Formula, Case, Method, Remark, Adsorption-induced change in the spin magnetic moment of the ferromagnetic slab [μB per molecule]
bare Ni(111) surface, "ordered monolayer of the carboxylic acid C9H18O2 (R-COOH → RCOO* + ½ H2, R = octyl), 5.5 molecules per nm², 2 per cell", optB88-vdW on rev-vdW-DF2 geometries, not checked against measurements; uncertain by about 0.2 μB, 0.1
bare Co(0001), "ordered monolayer of the thiol C11H25NS (R-SH → RS* + ½ H2, R = 11-aminoundecyl), 4.76 molecules per nm², 1 per cell", BEEF-vdW on rev-vdW-DF2 geometries, not checked against measurements; uncertain by about 0.2 μB, -0.5